Compound  Symmetry  Functional  Remark  top zone-centre optical mode [cm^-1]
HgPbSeTe  R3m  PET-OMat-S (machine-learned potential)  without LO-TO splitting  132